DFT results

formula	symmetry	case	method	result
D019 Fe3Ga	-	substitutional Ag impurity at the Fe site, doped with 16.7% silver	GGA-PBEsol	length of lattice vector a 5.208 Å; lattice parameter c 4.202 Å; avg. dopant–NN distance (12 neighbors) 2.617 Å; volume change per atom 7.295 %
SrAuSbSe3	P21/m	-	r2SCAN meta-GGA	length of lattice vector a 8.313 Å; cell length b 4.044 Å; lattice parameter c 9.892 Å
ordered Cd0.8Hg0.2O	C2/m	substitutional Cl impurity at the O site (next to 6 Cd), 1 out of 15	r2SCAN meta-GGA	length of lattice vector a 11.26 Å; cell length b 3.386 Å; lattice parameter c 8.330 Å; avg. dopant–NN distance (6 neighbors) 2.631 Å; volume change per atom 3.987 %
La-Zn-In compound La3Zn8In3	C2/m	substitutional Pb impurity at the In site (8-fold site), 1 out of 6	r2SCAN meta-GGA	length of lattice vector a 14.28 Å; cell length b 9.917 Å; lattice parameter c 4.475 Å; avg. dopant–NN distance (2 neighbors) 2.742 Å; volume change per atom 0.947 %